Computed values

## bare (0001) face of beta-Si3N4, surface N atom (bonded to 2 Si, and to C of the adsorbate; 0.2 Å below the adsorbate-free surface's top heavy atom) beside reacted acetic acid (split into C2H3O (on N and Si) and OH (on Si)), adsorption density 0.67 nm⁻²
r2SCAN ΔSCF on r2SCAN+rVV10 geometries results
remark: its lab check passed, but had no case like this; the surface is metastable, as it has a lower form; other products may be lower
N 1s XPS peak position on a binding-energy scale zeroed at the adsorbate-free surface's vacuum level and calibrated with one measured line: 404.81 eV
nitrogen 1s core-electron binding energy shift (ΔCEBE) from the same level in the substrate: 2.17 eV
N 1s core-level shift excluding final-state screening, relative to the same line of the substrate: 1.93 eV
N 1s core-level shift from the substrate line (final-state part only): 0.24 eV